DFT results

clean Si(001)-2×1, band of the Si-Si stretch of SiH2 bonded to Cl and Si (mixed with the motion of the slab's own bonds; one mode per cell) at the reacting site after the step SiH3Cl(g) → SiH2Cl* + H* (at the two atoms of one dimer (bare Si and bare Si)), 2.4 nm² cell
functional: GGA-PBEsol
remark: not checked against measurements; the product may have lower forms; rough, from few k-points
infrared band strength per cell, summed over the two in-plane axes: 2.5 km/mol